## CsF6HfNa (space group Pnma)
r²SCAN+rVV10 results
low-frequency dielectric constant: 6.1